Computed values

beta-Si3N4 [P63/m], Zn on Si's site, net spin 1 μB at charge +1 and 2 μB at charge 0 | DFT (r2SCAN) (remark: the spin is unsure; a lower electronic state was found; one vibration describes it poorly; other motions may carry the capture; the carrier changes its orbital on the way; one charge would lose its carrier to a band; from an extrapolated curve; such barriers missed their lab check, and real ones can be far lower) | Marcus activation energy for electron capture by the defect in charge state +1: 0.11 eV